Computed values

| Formula | Symmetry | System | Theory | Remark | Result |
|---|---|---|---|---|---|
| monoclinic LiGe2P3 | Cc | - | PBEsol | doubtful: it relaxed to a cell whose proportions differ from the given one's by over 8% | electron band mass 0.23 m_0 |
| trigonal ordered In0.5Al1.5BN3 | P3m1 | at 10 GPa | optB88-vdW | - | electron band mass 0.84 m_0 |
| monoclinic Y6AsP4Bi | C2/m | +1.6% uniaxial strain along [001], other dimensions held | MACE-MPA-0 (machine-learned potential) | - | ΔE vs. the undeformed cell 2.727 meV/atom; stress along the uniaxial loading direction (positive for tension) 2.195 GPa |
| U2Ta | P6/mmm | - | r2SCAN | - | density of states N(E) averaged over approximately EF ± 0.2 eV 1.363 states/eV per atom; average electron speed at the Fermi level 2.305 10⁵ m/s |
| tetragonal SnCdCu2Te4 | I-42m | - | r2SCAN | - | atomic volume 30.2 A^3/atom |
| tetragonal Zn3Sc2Hf | P4/mmm | - | HSE06 | - | calculated E_gap 0.00 eV |
| CaO2 | Pa-3 | - | PBEsol | - | atomic volume 13.1 A^3/atom |
| tetragonal ZnPt3Mg4 | P4/mmm | - | PET-OMat-S (machine-learned potential) | - | atomic volume 16.3 A^3/atom |
| CeNI | - | atomically thin sheet | PBEsol | - | ionization potential (IP) 6.00 eV |
| Cd4SnSiO8 | P2/m | - | SevenNet-l3i5+D3(BJ) (machine-learned potential) | - | formation energy -1.54 eV atom⁻¹ |
| monoclinic GeSi13 | Cm | - | GFN1-xTB (tight binding) | - | atomic volume 22.1 A^3/atom |
| hexagonal CHF3 | P63 | at 3 GPa | r2SCAN+D3(BJ) | doubtful | direction-averaged hole mass mh (harmonic mean) 7.758 m_0 |
| tetragonal InPd6Mn | P4/mmm | - | SevenNet-0 (machine-learned potential) | - | minimum optical phonon frequency ω_min at the Γ point (imaginary modes negative) 79.19 1/cm |
| orthorhombic ordered Zr0.5Ti0.5TaV2Ge2 | Pmm2 | - | PBEsol | - | density of states N(E) averaged over approximately EF ± 0.4 eV 0.516 states/eV per atom |
| Ge5C7 | Cm | -3.6% biaxial strain in the (001) plane, other dimensions held | rSCAN | - | calculated E_gap 0.00 eV |
| NbPtS2Te2 | P2/m | - | vdW-DF-cx | - | atomic volume 21.5 A^3/atom |
| tetragonal NiPt2Co3Pd2 | I-4m2 | - | HSE06 | doubtful: the cells may differ in a second way, such as a distortion that only some of them made, so their differences needn't come from the stated change | density of states N(E) averaged over approximately EF ± 0.2 eV 0.387 states/eV per atom |
| tetragonal Ru2LaSiP | I4mm | - | PET-OMat-S (machine-learned potential) | - | atomic volume 17.5 A^3/atom |
| Cr5Rh | P4/mmm | - | MS2 | doubtful: it includes the strain energy of another functional's geometry | formation energy 0.34 eV atom⁻¹ |
| orthorhombic Al5NPAs3 | Imm2 | - | mBJ | - | calculated E_gap 1.68 eV |
| rhombohedral PbHfZn2O6 | R3 | - | r2SCAN | - | calculated smallest direct gap 1.498 eV |
| CsGeF3 | R3c | - | r2SCAN | doubtful | electron band mass 1.09 m_0 |
| triclinic C4H12F4O2S2Pb2 | P-1 | at 4.5 GPa | DD-RSH-CAM | - | calculated E_gap 6.74 eV |
| cubic FeSrBaSbO6 | F-43m | - | r2SCAN | - | ρ_calc 6.401 g cm⁻³; avg. NN distance rNN 2.162 Å; cell length a 8.028 Å; ⟨dNN⟩ (Fe site, 6-fold coordination) 2.025 Å |